First-principles data

lithium manganese arsenate (Pnma); r²SCAN+U; Mn quadrupolar coupling magnitude: 25.2 MHz; max. NQR freq. (Mn): 7.43 MHz; arsenic electric field gradient (Vzz): -3.68 ×10²¹ V/m²; η of the EFG at As: 0.52; As quadrupolar coupling magnitude: 27.7 MHz; max. NQR freq. (As): 14.5 MHz
MgMn₂I₆ (C2/m); r²SCAN+U+rVV10; Mn quadrupolar coupling magnitude: 0.278 MHz; max. NQR freq. (Mn): 0.082 MHz
Sc₂BC₂ (I4/mmm); r2SCAN meta-GGA; B quadrupolar coupling magnitude: 2.76 MHz; max. NQR freq. (B): 1.38 MHz; carbon electric field gradient (Vzz): -0.80 ×10²¹ V/m²; η of the EFG at C: 0.00
MgTi₂(PO₄)₃ (R3̄c); r²SCAN+U; Ti quadrupolar coupling magnitude: 26.1 MHz; max. NQR freq. (Ti): 5.60 MHz; phosphorus electric field gradient (Vzz): 1.22 ×10²¹ V/m²; η of the EFG at P: 0.41
BaPd₃Sb (Imma); r2SCAN meta-GGA; Sb quadrupolar coupling magnitude: 141 MHz; max. NQR freq. (Sb): 42.0 MHz
C₁₈H₂₆Lu₂N₂O₂₀ (P1̄); r²SCAN+rVV10; Lu quadrupolar coupling magnitude: 592 MHz; max. NQR freq. (Lu): 124 MHz
C₈H₄N₂O₂ (P2₁/c); r²SCAN+rVV10; N quadrupolar coupling magnitude: 3.83 MHz; max. NQR freq. (N): 2.92 MHz
Sr₂Ni₁₅Cu₂ (R3̄m); r2SCAN meta-GGA; Cu quadrupolar coupling magnitude: 12.6 MHz; max. NQR freq. (Cu): 6.31 MHz
Cs2BO2(OH) (Pnma); r2SCAN meta-GGA; B quadrupolar coupling magnitude: 2.41 MHz; max. NQR freq. (B): 1.31 MHz
Ca₅Ge₂As (I4/mcm); r2SCAN meta-GGA; As quadrupolar coupling magnitude: 11.7 MHz; max. NQR freq. (As): 5.86 MHz
SrRu2O6 (P-31m); r2SCAN meta-GGA; Ru quadrupolar coupling magnitude: 55.4 MHz; max. NQR freq. (Ru): 16.6 MHz; oxygen electric field gradient (Vzz): -4.11 ×10²¹ V/m²; η of the EFG at O: 0.93; O quadrupolar coupling magnitude: 2.54 MHz; max. NQR freq. (O): 0.680 MHz
LiMgIrO4 (Imma); r2SCAN meta-GGA; Mg quadrupolar coupling magnitude: 2.82 MHz; max. NQR freq. (Mg): 0.764 MHz
TiPd3In (C2/c); r2SCAN meta-GGA; In quadrupolar coupling magnitude: 41.8 MHz; max. NQR freq. (In): 6.65 MHz
LuMo6S8 (R-3); r2SCAN meta-GGA; Mo quadrupolar coupling magnitude: 2.05 MHz; max. NQR freq. (Mo): 0.575 MHz
CeCr2IO8 (Cmmm); r2SCAN meta-GGA; I quadrupolar coupling magnitude: 162 MHz; max. NQR freq. (I): 47.6 MHz
LaMgZnGa2 (I-4m2); r2SCAN meta-GGA; Mg quadrupolar coupling magnitude: 5.60 MHz; max. NQR freq. (Mg): 1.68 MHz; zinc electric field gradient (Vzz): -2.04 ×10²¹ V/m²; η of the EFG at Zn: 0.00; Zn quadrupolar coupling magnitude: 6.03 MHz; max. NQR freq. (Zn): 1.81 MHz